Formula	Space group	Case	Method	Remark	Phonon thermal conductivity at 200 K [W m⁻¹ K⁻¹]	Phonon thermal conductivity at 400 K [W m⁻¹ K⁻¹]	Phonon thermal conductivity at 600 K [W m⁻¹ K⁻¹]
4H-SiC	P63mc	As on Si's site, 4H polytype, quasi-cubic (k) Si site, charge +1, no free-carrier scattering, 1e20 defects/cm³, averaged over directions	r²SCAN + T-matrix and Boltzmann transport	this method missed its lab check on dopants that give free carriers; the defect's scattering is probably a little low	398	163	108